the gas-phase ion-pair formation e⁻ + GaMe2(PH3) → GaMe(PH3)⁺ + CH3⁻ + e⁻ | B2GP-PLYP-D3(BJ)//ωB97X-D3(BJ) (remark: not checked against measurements) | thermochemical threshold at 0 K 8.46 eV
gas-phase electron-impact dissociative ionization e + GaHFCl → GaHF⁺ + Cl + 2e | r2SCAN-D4//ωB97X-D3(BJ) (remark: not checked against measurements) | thermochemical threshold at 0 K 12.38 eV
reaction YCl3(AsH3)(g) + e⁻ → YCl2(AsH3)⁻(g) + Cl(g) | PBE0-D3(BJ)//ωB97X-D3(BJ) (remark: not checked against measurements; a ground state's spin is unsure) | thermochemical threshold at 0 K 4.51 eV
reaction RuI(CO)4(g) + e⁻ → Ru(CO)4⁻(g) + I(g) | PBE0-D3(BJ)//ωB97X-D3(BJ) (remark: not checked against measurements) | thermochemical threshold at 0 K 0.08 eV
gas-phase ion-pair formation e⁻ + AsEt2 → AsEt⁻ + C2H5⁺ + e⁻ | B2GP-PLYP-D3(BJ)//ωB97X-D3(BJ) (remark: not checked against measurements) | thermochemical threshold at 0 K 9.72 eV
electron-impact ion-pair formation from gas-phase AlI3 giving AlI2⁺ and I⁻ | PBE0-D3(BJ)//ωB97X-D3(BJ) (remark: not checked against measurements) | thermochemical threshold at 0 K 7.59 eV
gas-phase dissociative electron attachment e⁻ + SiF3(acac) → SiF2(acac) + F⁻, acac: acetylacetonato | r2SCAN-D4//ωB97X-D3(BJ) (remark: not checked against measurements) | thermochemical threshold at 0 K 1.70 eV
the gas-phase dissociative electron attachment e⁻ + Ru(OH)2 → Ru(OH) + OH⁻ | r2SCAN-D4//ωB97X-D3(BJ) (remark: not checked against measurements) | thermochemical threshold at 0 K 2.47 eV
gas-phase dissociative ionization e⁻ + Ta(NEt2) → Ta + NEt2⁺ (rearranged) + 2 e⁻ | ωB97M-V//ωB97X-D3(BJ) (remark: not checked against measurements; an atom's spin-orbit lowering may be too small) | thermochemical threshold at 0 K 8.45 eV
the gas-phase dissociative electron attachment e⁻ + GeMeCl → GeMe⁻ + Cl | CCSD(T)//ωB97X-D3(BJ) (remark: not checked against measurements) | thermochemical threshold at 0 K 3.30 eV
gas-phase DEA reaction TaHF4 + e⁻ → TaF4 + H⁻ | r2SCAN-D4//ωB97X-D3(BJ) (remark: not checked against measurements) | thermochemical threshold at 0 K 2.21 eV
gas-phase dissociative ionization e⁻ + SiMeI3 → SiMeI2 + I⁺ + 2 e⁻ | CCSD(T)//ωB97X-D3(BJ) (remark: not checked against measurements) | thermochemical threshold at 0 K 13.25 eV
gas-phase dissociative electron attachment e⁻ + InH3(NMe3) → InH2(NMe3)⁻ + H | ωB97M-V//ωB97X-D3(BJ) (remark: not checked against measurements) | thermochemical threshold at 0 K 2.33 eV
reaction Cu(NH3)(g) + e⁻ → Cu(g) + NH3⁺(g) + 2e⁻ | ωB97M-V//ωB97X-D3(BJ) (remark: not checked against measurements) | thermochemical threshold at 0 K 10.64 eV
dissociative (e,2e) reaction of gas-phase ScOF leading to neutral ScO and the F⁺ ion | PBE0-D3(BJ)//ωB97X-D3(BJ) (remark: not checked against measurements) | thermochemical threshold at 0 K 23.33 eV
gas-phase dissociative ionization e⁻ + NiCp(allyl) → Ni(allyl) + Cp⁺ + 2 e⁻ | PBE0-D3(BJ)//ωB97X-D3(BJ) (remark: not checked against measurements) | thermochemical threshold at 0 K 11.98 eV